First-principles data

Within r2SCAN meta-GGA, the complex formed by the fluorine interstitial and an aluminum atom occupying a gallium lattice site in wurtzite gallium nitride in #186 (charge +1, Cs symmetry, atom: the defect's F, with 1 N and 1 Al as neighbours) is found to have a N–F–Al bond angle of 150 degrees.